We ran r2SCAN+rVV10 on tetragonal Hg2GeSe4 [I-4, No. 82] and found that its formation energy per atom is -0.28 eV/atom.
When monoclinic Cu7Y3Si4 [C2/m, No. 12] is calculated with r²SCAN, the formation energy per atom is -0.50 eV/atom.
We ran r²SCAN on cubic In31MnP32 [P-43m, No. 215] and found that its formation energy per atom is -0.37 eV/atom.
When AgCu15Al16Se24S8 [P1] is calculated with B3LYP, the formation energy per atom is -0.95 eV/atom.
When benitoite-type BaSi4O9 is calculated with r²SCAN, the formation energy per atom is -3.10 eV/atom.
When trigonal Sn12Zn8Cu4Mg12N [P3m1, No. 156] (spin polarization neglected) is calculated with r²SCAN, the formation energy per atom is -0.12 eV/atom.
We ran r2SCAN+rVV10 on Al2Te2Se [Cc] and found that its formation energy per atom is -0.67 eV/atom.
When rhombohedral RbPO2NH [R-3, No. 148] is calculated with r²SCAN, the formation energy per atom is -1.68 eV/atom.
We ran r2SCAN+rVV10 on CsNa6Au2 [P4/mmm] and found that its formation energy per atom is -0.12 eV/atom.
When monoclinic Sc4Te5 [C2/m, No. 12] is calculated with r²SCAN, the formation energy per atom is -1.40 eV/atom.
When cubic BAs [F-43m] (no spin) is calculated with HSEsol, the formation energy per atom is -0.13 eV/atom.
We ran r2SCAN+rVV10 on trigonal Sn2Bi2Se5 [P-3m1, No. 164] and found that its formation energy per atom is -0.44 eV/atom.
We ran r²SCAN on hexagonal InB3O6 [P63mc, No. 186] and found that its formation energy per atom is -2.25 eV/atom.
We ran PBEsol on hexagonal Hf3InN2 [P63/mmc, No. 194] and found that its formation energy per atom is -1.36 eV/atom.
We ran r²SCAN on tetragonal RuTa2 [I4/mmm, No. 139] and found that its formation energy per atom is -0.34 eV/atom.
When orthorhombic Pd2CoTe2 [Ibam, No. 72] is calculated with r²SCAN, the formation energy per atom is -0.23 eV/atom.
When LuSnF7 [P21/c] is calculated with r²SCAN, the formation energy per atom is -3.48 eV/atom.
When tetragonal Fe2SrAsP [I4mm, No. 107] is calculated with r²SCAN, the formation energy per atom is -0.71 eV/atom.
We ran r²SCAN on tetragonal Zr15AuO32 [I-42m, No. 121] and found that its formation energy per atom is -3.42 eV/atom.
We ran HSE06 on Bi2Ti4O11 [C2/m] and found that its formation energy per atom is -2.60 eV/atom.
We ran r²SCAN on rhombohedral YBrF2 [R-3m, No. 166] and found that its formation energy per atom is -3.70 eV/atom.
When Cs24Cr7MoO28 [P1] is calculated with HSE06, the formation energy per atom is -1.69 eV/atom.
When Ti5NbO12 [C2/m] is calculated with r²SCAN, the formation energy per atom is -3.23 eV/atom.
When orthorhombic Nb3Cr2O12 [P21212, No. 18] is calculated with r²SCAN, the formation energy per atom is -2.34 eV/atom.